crystal	symmetry	system	theory	remark	result
Y3Zr2N4	P-3m1	neutral N vacancy (site 1 of 2), 36-atom cell	DFT-LDA	-	density of states within about 0.4 eV of the Fermi level 0.448 states/eV per atom
La$_2$CoPt$_3$Ge$_4$	C222	Pd$_\text{Pt}$ defect (4-fold site), 1 in every 9 substituted	DFT (PBEsol)	-	density of states within about 0.4 eV of the Fermi level 0.558 states/eV per atom; spin polarisation near the Fermi level -3.96 %; net spin moment of the cell 3.646 μB; largest spin moment on one atom 1.075 μB
Ti$_5$Ir$_3$	P4/mmm	Ru$_\text{Ir}$ defect (site 2 of 2), 1 in every 12 substituted	HSE06 hybrid DFT	-	density of states within about 0.4 eV of the Fermi level 0.311 states/eV per atom
ZrNb$_2$MoS$_8$	P3m1	-	DFT-LDA	-	density of states within about 0.4 eV of the Fermi level 0.490 states/eV per atom; largest spin moment on one atom 0.001 μB
Co$_3$CuAl$_4$	P2/m	Ni$_\text{Cu}$ defect, 1 in every 4 substituted	r2SCAN+rVV10	-	density of states within about 0.4 eV of the Fermi level 0.483 states/eV per atom
Sn2Pt3S3Se7	P3m1	neutral Pt vacancy (site 1 of 3), 45-atom cell	HSE12s	-	density of states within about 0.4 eV of the Fermi level 0.214 states/eV per atom
Mg$_3$Ru$_3$Ga$_2$B	P31m	In$_\text{Ga}$ defect, 1 in every 6 substituted	HSE06 hybrid DFT	-	density of states within about 0.4 eV of the Fermi level 0.339 states/eV per atom
Mg4La4Bi3SbO2	Amm2	-	HSE06 hybrid DFT	-	density of states within about 0.4 eV of the Fermi level 0.370 states/eV per atom; energy of mixing from Mg2La2Sb2O and Mg2La2Bi2O in the I4/mmm structure 1.064 meV/atom
TaRh	P4/nmm	-	HSE06 hybrid DFT	-	density of states within about 0.4 eV of the Fermi level 0.640 states/eV per atom
RuCoNiAl	I-4m2	-	DFT (PBEsol)	-	density of states within about 0.4 eV of the Fermi level 1.175 states/eV per atom; spin polarisation near the Fermi level -24.80 %; largest spin moment on one atom 1.293 μB
Hf$_5$Si$_3$	P-31m	-	DFT-LDA	-	density of states within about 0.4 eV of the Fermi level 0.495 states/eV per atom
Mg8Rh2Au	P-1	neutral N interstitial, 33-atom cell	HSE12	-	density of states within about 0.4 eV of the Fermi level 0.255 states/eV per atom
Hf$_4$InGaN$_2$	P-6m2	S$_\text{N}$ defect, 1 in every 8 substituted	r2SCAN+rVV10	-	density of states within about 0.4 eV of the Fermi level 0.322 states/eV per atom
RuIr3	P4/mmm	Pd substituting for Ir (next to 8 Ir and 4 Ru), 1 in 24	DFT (PBEsol)	-	density of states within about 0.4 eV of the Fermi level 0.920 states/eV per atom
Ag3Al4	R3m	Hg substituting for Al (site 4 of 4), 1 in 16	r2SCAN meta-GGA	-	density of states within about 0.4 eV of the Fermi level 0.255 states/eV per atom
TiAgCu$_4$	F-43m	Zn$_\text{Cu}$ defect, 1 in every 16 substituted	HSE06 hybrid DFT	-	density of states within about 0.4 eV of the Fermi level 0.407 states/eV per atom
Zr$_8$Ga$_4$CN$_3$	P-3m1	neutral V$_\text{Zr}$ defect (site 1 of 4), supercell size: 48 atoms	r2SCAN meta-GGA	-	density of states within about 0.4 eV of the Fermi level 0.347 states/eV per atom
Co$_3$Si	P6$_3$/mmc	-	HSE06 hybrid DFT	doubtful: a missing or small moment may come from starting with too little spin, or none	density of states within about 0.4 eV of the Fermi level 0.485 states/eV per atom
Y$_4$ZnAl$_3$	P4/mmm	Hf$_\text{Y}$ defect (next to 4 Al and 4 Zn), 12.5% Hf doping	SG4	-	density of states within about 0.4 eV of the Fermi level 0.510 states/eV per atom
Ba$_3$FeN$_3$	P6$_3$/m	P$_\text{N}$ defect, 1 in every 12 substituted	HSE06 hybrid DFT	-	density of states within about 0.4 eV of the Fermi level 0.079 states/eV per atom; net spin moment of the cell 0.022 μB; largest spin moment on one atom 2.180 μB
CaYPd$_6$	P4/mmm	-	r2SCAN-L	-	density of states within about 0.4 eV of the Fermi level 0.700 states/eV per atom
YNi$_4$Sb$_2$	P4$_2$/mnm	neutral V$_\text{Y}$ defect, supercell size: 28 atoms	r2SCAN meta-GGA	-	density of states within about 0.4 eV of the Fermi level 0.829 states/eV per atom
Ga$_7$AlN$_6$P$_2$	P3m1	S$_\text{P}$ defect (next to 1 Al and 3 Ga), 1 in every 8 substituted	DFT (PBEsol)	-	density of states within about 0.4 eV of the Fermi level 0.079 states/eV per atom
Si$_3$Te$_4$	C2/m	-	HSE03	-	density of states within about 0.4 eV of the Fermi level 0.294 states/eV per atom